Computed values

| crystal | system | theory | remark | work of cleaving inside the Mo, leaving its interfacial layer attached [J/m²] |
|---|---|---|---|---|
| the coincidence interface of Mo(110) with Ta-terminated WC-type TaN(0001) | matched at 15:14 surface cells, rotated by 0.4°, TaN strained by 1.4% and -0.7% | r2SCAN+rVV10 | not checked against measurements; an idealized interface | 6.72 |
| coincidence interface of Mo(110) with Al-terminated α-Al2O3(0001) | domain-matched at 11:4 surface unit cells, 7.1° twist, Al2O3 carrying strains of 2.4% and -3.9% | DFT-PBEsol | not checked against measurements; an idealized interface; the partner is strained, as a thick film wouldn't be; its electronic or magnetic state is unsure | 6.22 |